DFT results

compound	symmetry	system	theory	remark	formation enthalpy [eV]
CuRh2Mo	I4/mmm	neutral antisite copper on the rhodium sublattice (Cu_Rh), 32-atom cell, chemical potentials of the pure elements	r²SCAN	-	0.78
Cd2RbCsP2	P-3m1	neutral rubidium monovacancy (V_Rb), 24-atom cell, chemical potentials of the pure elements	GGA-PBEsol	doubtful	1.93
Sn5Au2Sr5	C2/m	neutral strontium monovacancy (V_Sr) (next to 1 Au, 8 Sn and 5 Sr), 36-atom cell, chemical potentials of the pure elements	r²SCAN	-	2.29
LaTaN2O	Pbcm	neutral Ta vacancy, 40-atom cell, from the pure elements	r²SCAN	-	13.79
Zn2Hg3Se2Te3	Cm	neutral tellurium monovacancy (V_Te) (site 3 of 3), 30-atom cell, chemical potentials of the pure elements	r2SCAN-L	doubtful: it includes the strain energy of another functional's geometry	1.03
HPbSeBr	C2/m	neutral lead monovacancy (V_Pb), 24-atom cell, chemical potentials of the pure elements	LDA	doubtful: it includes the strain energy of another functional's geometry	2.10
In4NP2As	Pmm2	neutral indium monovacancy (V_In) (next to 2 As and 2 P), 32-atom cell, chemical potentials of the pure elements	GGA-PBEsol	-	3.13
NbTi2C2N	I4mm	neutral titanium monovacancy (V_Ti) (next to 5 C and 1 N), 30-atom cell, chemical potentials of the pure elements	BEEF-vdW	doubtful: it includes the strain energy of another functional's geometry	5.78
AlIr7	Fm-3m	neutral antisite iridium on the aluminum sublattice (Ir_Al), 32-site supercell, μ_Al at the Al-rich limit	r²SCAN	-	2.30
AuCu2AlS4	I-42m	neutral S-on-Au antisite, 32-atom cell, from the pure elements	PET-OMAD-S (machine-learned potential)	-	1.01
Al12CoMn	Amm2	neutral aluminum monovacancy (V_Al) (next to 9 Al and 2 Mn), 28-atom cell, chemical potentials of the pure elements	GGA-PBEsol	-	1.63
AlInCu2SSe3	P1	neutral xenon interstitial (Xe_i), 40-atom cell, chemical potentials of the pure elements	r²SCAN	-	4.79